Ge$_2$SbTe$_4$ [C2/m, monoclinic]
functional: r2SCAN+rVV10
bulk modulus: 40 GPa

Li2Ga2SiS6 [Fdd2]
functional: r2SCAN+rVV10
density: 2.70 g/cm³
energy above competing phases: 34 meV/atom
cohesive energy: 3.99 eV/atom

Zr2CS MAX phase [P63/mmc], gap: HSE06, wavelength: 365, period: 100, width: 30, height: 150
functional: Meep, on PBEsol
wire-grid extinction ratio at 365 nm: 22.2 dB
wire-grid transmittance at 365 nm: 66 %

Zn$_2$TeSe [R3m, rhombohedral]
functional: r2SCAN+rVV10
lattice thermal conductivity along a at 300 K by the Boltzmann equation in r2SCAN: 12.27 W/(m K)
lattice thermal conductivity along b at 300 K by the Boltzmann equation in r2SCAN: 12.27 W/(m K)
lattice thermal conductivity along c at 300 K by the Boltzmann equation in r2SCAN: 11.51 W/(m K)
free path beyond which half of the heat is carried at 300 K by the Boltzmann equation in r2SCAN: 99.3 nm
mean lattice thermal conductivity with one isotope of each element at 300 K by the Boltzmann equation in r2SCAN: 12.54 W/(m K)
share of the heat-carrying phonons' scattering that is by four-phonon collisions at 300 K by the Boltzmann equation in r2SCAN: 17.6 %

Gd$_2$ReC$_2$ [Pnma, orthorhombic], (101) face
functional: r2SCAN+rVV10
work function: 3.26 eV

tetragonal gamma-LiAlO$_2$
functional: DFT-r2SCAN
energy of formation: -2.96 eV per atom
measured: formation enthalpy -1188.7 kJ/mol (γ, 298.15 K, solution calorimetry)

Sr$_2$CuGaO$_3$S [P4/nmm, tetragonal]
functional: r2SCAN with independent particles and HSE06's gap, where absorption reaches 1 per μm
photon energy at which absorption reaches 1 per μm: 2.22 eV

Li$_5$Ni$_3$Ti$_2$O$_{10}$ [P-1, triclinic]
functional: r2SCAN+U
remark: the magnetic order is undecided
net moment: 0.25 μB per atom

Cu2ZnSnTe2Se2 [P1]
functional: r2SCAN+rVV10
shear modulus: 25 GPa
Young's modulus: 67 GPa

Cu$_2$CoO$_4$ [C2/m, monoclinic]
functional: r2SCAN+U
largest atomic moment: 2.48 μB
magnetisation: 0.00 T
lead of parallel spins over the best other order: -119 meV per magnetic atom

BaAlBO$_4$ [Cm, monoclinic]
functional: DFT-HSE06
volume: 13.5 Å³ per atom

LaSeI [Pmmn, orthorhombic]
functional: DFT-r2SCAN
calculated band gap: 2.92 eV

ZnMnCl4 [R-3m]
functional: r2SCAN+U+rVV10
density: 3.32 g/cm³
energy above competing phases: 14 meV/atom

Tl$_2$Ca$_3$I$_8$ [R-3m, rhombohedral]
functional: r2SCAN+rVV10
volume: 44.0 Å³ per atom

MgZrO$_3$ [R3c, rhombohedral]
functional: DFT-r2SCAN
static permittivity: 18.3

La$_2$Al$_2$Si$_3$ [C2/m, monoclinic]
functional: r2SCAN, Reuss's bound at 300 K
Reuss bulk modulus at 300 K by r2SCAN: 71.2 GPa